amorphous InGaZnO4 of low density (5.24 g/cm³), In atom (neighbours O at 2.05, 2.08, 2.14, 2.15 and 2.18 Å; nearest metal Zn at 3.03 Å; 5.15 Å from the defect) at an O vacancy holding one H (charge 0; as H on metal; the missing O was bonded to 1 Ga and 2 Zn; nearest metals Ga at 1.7 Å, Zn at 1.8 Å, Zn at 1.8 Å, In at 3.1 Å and Zn at 3.5 Å)
functional: HSE06 on r2SCAN geometries
remark: not checked against measurements; a learned potential made the glass; it may ionize in a larger cell; this method's Ga and In couplings were 30 to 70% too small in two measured radicals; the isotropic part lacks core polarization; this form is never the stable one in HSE06
isotropic ¹¹⁵In hyperfine coupling: 92.0 MHz
principal ¹¹⁵In hyperfine value (smallest in size): 88.0 MHz
principal ¹¹⁵In hyperfine value (middle in size): 89.0 MHz
principal ¹¹⁵In hyperfine value (largest in size): 98.0 MHz

Y on the Zr sublattice paired with a missing O atom at the 180° ferroelectric domain wall on (100) in polar orthorhombic (Pca2₁) ZrO<sub>2</sub>, tetragonal distortion in phase across the boundary, polar layers not offset, net charge +1, pair at nonpolar parent coordinates (0, 0, 0) and (0.25, -0.25, 0.25), O site of coordination number 3, 51 Å² of boundary per pair
functional: HSE06 on r2SCAN+rVV10 geometries
remark: not checked against measurements; the defect changes its form as the wall passes; a layer can be half reversed, so the wall's places are only nominal; the wall slides freely from some places; the fixed cell favours places midway through a step; the wall is held partway through a step, so it depends on the defects' spacing; uncorrected for its images' field, which can attract the wall
binding energy to the wall (positive if they attract): 0.404 eV

In-Ga-Zn oxide (amorphous, 5:1:6 metal atomic ratio), Ga atom (neighbours O at 1.85, 1.86 and 1.87 Å; H at 1.63 Å; nearest metal In at 3.02 Å; 1.63 Å from the defect) at an O vacancy holding one H (charge +1; as H on metal; the missing O was bonded to 1 In, 1 Ga and 1 Zn; nearest metals Zn at 1.8 Å, Ga at 2.0 Å, In at 2.7 Å, Zn at 3.3 Å and Zn at 3.4 Å)
functional: LAK on r2SCAN geometries
remark: such values missed their lab check; a learned potential made the glass
quadrupole coupling C_Q of ⁷¹Ga: -13.4 MHz
field-gradient asymmetry η: 0.64

the reaction RuH(PF3)* → RuH* + PF3* on Ru/Si-terminated CsCl-type RuSi(110)
functional: optB88-vdW//rev-vdW-DF2
remark: this method puts whole depositions too far uphill
reaction energy (each species adsorbed separately): 0.38 eV

in-layer Mo interstitial defect in free-standing ML 2H-MoSe<sub>2</sub>
functional: r2SCAN+rVV10
remark: such values missed their lab check
transition level above valence band (+2/+1): -0.16 eV
transition level below conduction band (+2/+1): 1.73 eV
transition level relative to the vacuum level (+2/+1): -5.74 eV

amorphous SiO2 with 4.1 OH per nm², reaction [C2H3O2]* + Ru(C6H6)(chd) → [C2H3O2]Ru(C6H6)* + chd (Ru(C6H6)(chd) = (benzene)(1,3-cyclohexadiene)ruthenium) at a full inhibitor layer of acetic acid (bound by AcOH + OH* → C2H3O2* + H2O; 3.4 per nm²), less one molecule per cell,, 1.45 nm² cell, gas at 10 Pa
functional: transition-state theory on rev-vdW-DF2//r2SCAN+rVV10
remark: not checked against measurements; from a constrained structure, not a true saddle; one patch of a glass that a learned potential made; the constraint may raise the top; the slab has a lower form; the true top may be higher; with estimated vibrations
log10 of the rate constant of the reaction from the adsorbed state in s⁻¹ (250 °C): -16.5

In-Ga-Zn oxide (amorphous, 10:1:1 metal atomic ratio), O atom (bonded to 4 In; 3.25 Å from the defect) at an O vacancy holding one H (charge +1; as H on metal; the missing O was bonded to 2 In, 1 Ga and 1 Zn; nearest metals In at 2.1 Å, Zn at 2.2 Å, In at 2.2 Å, Ga at 2.4 Å and In at 3.6 Å)
functional: LAK on r2SCAN geometries
remark: such values missed their lab check; a learned potential made the glass
quadrupole coupling C_Q of ¹⁷O: -2.87 MHz

an isolated pair of neutral Al and Zn atoms, lowest electronic state found, spin-unrestricted
functional: scalar-relativistic r2SCAN
expectation value of S² (1.8 Å apart): 0.76
expectation value of S² (2 Å apart): 0.76
expectation value of S² (2.2 Å apart): 0.76
expectation value of S² (2.4 Å apart): 0.76

PdSi (space group Pnma), Si on Pd's site paired with one Pd vacancy
functional: r2SCAN
remark: not checked against measurements; a lower path may exist
migration volume (along b): 6.9 Å³
Vineyard attempt frequency (along b): 1.1 THz
magnitude of the saddle's imaginary frequency (along b): 2.1 THz

transfer of the cyclic CH<sub>2</sub>CHCHCHCHCH ligand from adsorbed Ru(cyclo[CH<sub>2</sub>CHCHCHCHCH])(CO)<sub>3</sub> to the Ru(0001) surface, giving Ru(CO)<sub>3</sub>* and cyclo[CH<sub>2</sub>CHCHCHCHCH]*
functional: RPBE//rev-vdW-DF2
remark: this method puts whole depositions too far uphill
reaction energy (each species adsorbed separately): -1.02 eV

scandium-doped wurtzite GaN (37.5% of cation sites), σ = 0, single SQS configuration, Ga<sub>30</sub>Sc<sub>18</sub>N<sub>48</sub>
functional: LDA
remark: not checked against measurements
static permittivity perpendicular to c (at fixed strain): 11.07
static permittivity along c (at fixed strain): 13.90

CuAl2-type AgIn<sub>2</sub>, monocrystalline with (111) top facet, current flow in the plane of that facet and normal to [10-1], zero surface specularity
functional: r2SCAN + a Boltzmann size-effect model
remark: not checked against measurements; its bulk resistivity comes from a calculation that missed its lab check
square-wire resistivity at 295 K (5 nm wide): 31.3 μΩ cm
square-wire resistivity at 295 K (10 nm wide): 21.9 μΩ cm
square-wire resistivity at 295 K (20 nm wide): 17.2 μΩ cm

asymmetric 61° (-5 5 -2)/(-1 1 1) GB in θ-phase CuAl<sub>2</sub>
functional: PBEsol + Landauer transport
remark: the same calculation in r2SCAN missed its lab check on pure metals' clean boundaries
specific resistance: 0.435 fΩ m²
mean electron reflection probability (incident from the (-5 5 -2) grain): 28.6 %
mean electron reflection probability (incident from the (-1 1 1) grain): 31.4 %
Landauer conductance per area: 0.6904 ×10¹⁵ S/m²

SiCl<sub>2</sub>OCH(CH<sub>2</sub>N(CH<sub>3</sub>)<sub>2</sub>)(CH<sub>3</sub>) adsorbed on the Si-terminated (111) surface of NiSi<sub>2</sub>
functional: RPBE//rev-vdW-DF2
remark: the same calculation in rev-vdW-DF2 missed its lab check
formation energy (against CH4(g), NH3(g), H2O(g), SiH4(g), HCl(g) and H2(g)): 3.77 eV

bare Pt(111), MoO2Cl2 adsorbed on a full inhibitor layer of aniline (bound by aniline → aniline*; 1.8 per nm²), 1.67 nm² cell, gas at 10 Pa
functional: transition-state theory on rev-vdW-DF2//r2SCAN+rVV10
remark: not checked against measurements; with estimated vibrations
log10 of the equilibrium fractional coverage by the intact molecule, ignoring reactions (400 °C): -5.5

(OH + H)/Si(100)-(2×1) (one pair per dimer, all OH on one side of the row), C atom (bonded to 3 H and N; one of 10 alike) of intact adsorbed Ta(NMe2)5, θ = 0.85 nm⁻²
functional: PBEsol ΔSCF on r2SCAN+rVV10 geometries
remark: its lab check passed, but had no case like this
core-level C 1s binding energy (from the vacuum level of the adsorbate-free surface, calibrated to one measured line): 289.73 eV

H:Si<sub>0.5</sub>Ge<sub>0.5</sub>(100)-(2×1) with both atoms of every dimer singly H-terminated, Sn atom (in C6H18N3Sn; bonded to 3 N, and to Ge of the surface) of reacted Sn(NMe2)4 (split into C6H18N3Sn (on Ge) and C2H6N (on Si)), θ = 0.82 nm⁻²
functional: HSE06 ΔSCF on r2SCAN+rVV10 geometries
remark: not checked against measurements; one random arrangement of the alloy; other products may be lower
core-level Sn 3d5/2 binding-energy shift (relative to Sn bonded to 4 N in gaseous Sn(NMe2)4): -1.19 eV

unsupported (101) nanosheet comprising 6 cationic layers of t-ZrO<sub>2</sub> (P42/nmc), indexed on a 3.6 × 3.6 × 5.2 Å cell, 1×2 cell, bare, doped with 2 Y for Zr and 1 O vacancy per 91 Å² cell, dopants in the outermost cation layer
functional: r2SCAN on r2SCAN+rVV10 geometries
remark: the same calculation in r2SCAN+rVV10 missed its lab check
segregation energy from the film's middle (negative if favorable): -0.854 eV per Y

magnesium-doped wurtzite ZnO (33.3% of cation sites), (0001) film, biaxial strain ε = -2%, one quasi-random cation arrangement in a Zn<sub>32</sub>Mg<sub>16</sub>O<sub>48</sub> cell
functional: LDA
remark: not checked against measurements
longitudinal sound speed along c at open circuit: 7.36 km/s

Ge(100)-(2×1), with one H on each dimer atom, etch step (*Ge)2(*GeH)GeH + H2O(g) → (*Ge)(*GeH)GeH(OH) + *GeH (H2O breaking the Ge-Ge back bond), 1.28 nm² cell
functional: r2SCAN+rVV10
length of the new Ge-O bond in the product: 1.79 Å
length of the new Ge-H bond in the product: 1.54 Å

an O vacancy near the interface of amorphous Al2O3 on amorphous InGa3Zn2O8, 6.7 Å into the amorphous InGa3Zn2O8 from interface 2, total charge +2, reaction: H in the O vacancy + H on a nearby anion → the vacancy + H2
functional: r2SCAN
remark: one path at one site in one model; the reactants have a lower arrangement; only H's modes are counted; not checked against measurements
zero-point correction to the forward barrier (with hydrogen): -0.150 eV
zero-point correction to the forward barrier (with deuterium): -0.106 eV
zero-point correction to the reverse barrier (with hydrogen): -0.018 eV
zero-point correction to the reverse barrier (with deuterium): -0.013 eV
zero-point correction to the reaction energy (with hydrogen): -0.132 eV
zero-point correction to the reaction energy (with deuterium): -0.093 eV

W self-diffusion along the Σ17 (530)[001] symmetric tilt grain boundary in bcc W
functional: RPBE
remark: the same calculation in r2SCAN missed its lab check
activation energy including any defect formation (along [001]): 2.62 eV
activation energy including any defect formation (along [3-50]): 2.62 eV
activation energy in the easiest direction minus the bulk's: -2.25 eV

gas-phase dissociative ionization e⁻ + InMe2Br → InMeBr + CH3⁺ + 2 e⁻
functional: PBE0-D3(BJ)//ωB97X-D3(BJ)
remark: not checked against measurements
thermochemical threshold energy at 0 K: 12.53 eV

4H-SiC, substitutional Ag impurity at the Si site (AgSi), site 2b, first coordination shell 4 × C, average site–C distance 1.89 Å
functional: r2SCAN with HSE06 band edges
remark: such peaks were too low in GaN
emission peak if radiative (hole capture at charge -1): 1.47 eV

Al(C<sub>2</sub>H<sub>5</sub>)<sub>3</sub> adspecies on the Al termination of Al<sub>3</sub>Ta(110)
functional: rev-vdW-DF2
remark: this method missed its lab check on binding energies; some starts fell apart, so it may be short-lived
harmonic free energy of adsorption at 10 Pa (200 °C): 0.06 eV
harmonic free energy of adsorption at 10 Pa (300 °C): 0.36 eV
harmonic free energy of adsorption at 10 Pa (400 °C): 0.66 eV

lutetium-doped tetragonal ZrO<sub>2</sub> (space group P42/nmc) with Lu on 6.25% of its cation sites and compensating vacancies on 1.56% of its O sites, lattice-matched to the polar phase's (111) plane under 0% biaxial strain, own minimum-energy orientation, cation disorder from a single Zr<sub>30</sub>Lu<sub>2</sub>O<sub>63</sub> SQS
functional: PBEsol
remark: not checked against measurements
mean optical permittivity: 5.50

monoclinic ZrO2 (space group P21/c), Ga on Zr's site, charge -1
functional: PBEsol
distance from Ga to O (the 4th nearest O): 2.06 Å
stretching force constant between Ga and O (the 4th nearest O): 0.5 eV/Å²
distance from Ga to O (the 5th nearest O): 2.12 Å
stretching force constant between Ga and O (the 5th nearest O): -0.4 eV/Å²
distance from Ga to O (the 6th nearest O): 2.23 Å
stretching force constant between Ga and O (the 6th nearest O): -2.1 eV/Å²

MgO (space group Fm-3m), interstitial Ni, with the pure elements as reservoirs
functional: HSE06
remark: a lower state may be missing; a hybrid suits this metal reservoir poorly; not checked against measurements
formation energy with Fermi level in mid gap: 6.54 eV
most stable charge with Fermi level in mid gap: 1 e
formation energy with Fermi level at valence band top (charge +3): 1.28 eV
formation energy with Fermi level at valence band top (charge +2): 1.33 eV
formation energy with Fermi level at valence band top (charge +1): 3.27 eV
formation energy with Fermi level at valence band top (charge 0): 7.54 eV

gas-phase ion-pair formation e⁻ + Zn(MeCp)2 → Zn(MeCp)⁺ + MeCp⁻ + e⁻
functional: B2GP-PLYP-D3(BJ)//ωB97X-D3(BJ)
remark: not checked against measurements
thermochemical threshold energy at 0 K: 8.31 eV

monoclinic WO<sub>3</sub> (space group #14), substitutional Ca impurity at the W site (CaW)
functional: r2SCAN
remark: this charge state isn't settled
Bader charge of the Ca atom (defect charge -2): 1.64 e
Bader charge of the Ca atom (defect charge -4): 1.61 e

Si(110)/SiO<sub>2</sub>/HfO<sub>2</sub> stack, O atom (bonded to 1 Si at 1.62 Å and 2 Hf at 2.14 to 2.17 Å; 0.5 Å into the amorphous HfO2 from the SiO2/HfO2 interface nearest the channel's upper face) in a stack
functional: PBEsol ΔSCF on HSE06 geometries
remark: atoms' shifts narrowly missed their lab check; one small model of the interface; includes this model's interface dipole
core-level O 1s binding-energy shift (relative to the mean line inside the amorphous SiO2 on the channel's upper face): -0.49 eV
initial-state part of the O 1s shift (relative to the mean line inside the amorphous SiO2 on the channel's upper face): 0.03 eV
final-state (screening) part of the O 1s shift (relative to the mean line inside the amorphous SiO2 on the channel's upper face): -0.52 eV

a-Si<sub>3</sub>N<sub>4</sub> surface bearing 4.3 NH<sub>2</sub> groups and 4.3 NH groups per nm², reaction N-H* + Ru(tmm)(CO)3 → N-Ru(CO)3(tmm·H)* (Ru(tmm)(CO)3 = tricarbonyl(trimethylenemethane)ruthenium) at a full inhibitor layer of dichlorodimethylsilane (bound by SiMe2Cl2 + H* → SiC2H6Cl* + HCl; 2.6 per nm²), less one molecule per cell,, surface cell area 1.16 nm²
functional: r2SCAN+rVV10
remark: not checked against measurements; its edge-sharing tetrahedra may be unusually reactive; one patch of a glass that a learned potential made; the slab has a lower form
reaction energy (from the separated reactants to the adsorbed products): 0.02 eV